First-principles data

AlNi3Sc3(1 1 3) slab [Cmcm, no. 63], treated as non-magnetic / DFT (r2SCAN) / surface energy σ 1.66 J/m^2